Computed values

With DFT (PBEsol), we obtain for neutral antisite Mg on the Ge sublattice (Mg_Ge) in MgGeN2 (magnesium germanium nitride) [P3m1] (36-atom cell, chemical potentials of the pure elements) a defect formation enthalpy ΔH_f of 0.5 eV.
Calculations on a neutral Zr vacancy (V_Zr) in HfZrO4 (HZO) [P-4m2] (24-atom cell, chemical potentials of the pure elements) with DFT (PBEsol) yield a defect formation enthalpy ΔH_f of 16.5 eV.
Calculations on neutral antisite Ga on the Sc sublattice (Ga_Sc) in ScInGa2O6 [R3] (40-atom cell, chemical potentials of the pure elements) with DFT (PBEsol) yield a defect formation enthalpy ΔH_f of 4.0 eV.
Calculations on a neutral native Sn interstitial (Sn_i) in Sn4S7Te [R3m] (24-atom cell, chemical potentials of the pure elements) with DFT (PBEsol) (remark: doubtful) yield a defect formation enthalpy ΔH_f of -0.1 eV.
Calculations on neutral antisite Co on the Si sublattice (Co_Si) in epsilon-cobalt monosilicide (32-atom cell, Si-rich growth conditions) with PET-OMat-S (machine-learned potential) yield a defect formation enthalpy ΔH_f of 3.0 eV.
With PBE+D3(BJ), we obtain for a neutral Te vacancy (site 2 of 2) in Zn3SeTe2 [Cmc21] (24-atom cell, from the pure elements) (remark: doubtful: it includes the strain energy of another functional's geometry) a defect formation enthalpy ΔH_f of 3.3 eV.
Calculations on neutral antisite P on the As sublattice (P_As) in Ga4AlP3As2 [Cm] (30-atom cell, chemical potentials of the pure elements) with SevenNet-l3i5 (machine-learned potential) yield a defect formation enthalpy ΔH_f of -0.1 eV.
Calculations on a neutral Ge vacancy (V_Ge) in stannite copper cadmium germanium selenide [I-42m] (32-atom cell, chemical potentials of the pure elements) with r2SCAN+D3(BJ) (remark: doubtful: it includes the strain energy of another functional's geometry) yield a defect formation enthalpy ΔH_f of 2.9 eV.